Within DFT-r2SCAN, Y2Ni3 [Cmce, no. 64] is found to have a cell volume per atom of 17.3 A^3/atom. Ti3Al3Si2C4 [P-3m1, no. 164] was studied in DFT-r2SCAN, where its DOS near E_F (about ±0.4 eV) equals 0.242 states/eV per atom. A Te_S center (next to 1 Ca and 3 Mo) in Chevrel phase CaMo6S8 (1/16 substitution) was studied in DFT-r2SCAN, where its unit cell dimension c equals 11.08 Å, its mean distance between the dopant and its 4 nearest neighbours equals 2.830 Å and its change in average atomic volume equals 6.004 %. The (0001) surface of PdCu3Ga3 [P63/m] (6.3 Å film) was studied in DFT-PBEsol, where its γ_surf equals 1.14 J m⁻². Within RS-DDH, a neutral V_O center (site 1 of 3) in Ca2AlNbO6 [P21/c, no. 14] (40-atom simulation cell) is found to have a calculated largest energy gap near the Fermi level of 3.599 eV and a calculated HOMO-LUMO gap of 1.977 eV. Within DFT-PBEsol, W5RuIr4 [P4/mmm] is found to have a bulk elastic modulus of 358 GPa. Hf2TiSnS8 [P2/m] was studied in vdW-DF-cx (remark: doubtful: the gap is so narrow that the bands may be inverted), where its electron effective mass equals 0.47 m0. The (100) facet of NaAg2AsO4 [I-42m, no. 121] (thickness t = 12.3 Å) was studied in HISS (remark: doubtful: it includes the strain energy of another functional's geometry), where its γ_surf equals 0.69 J m⁻².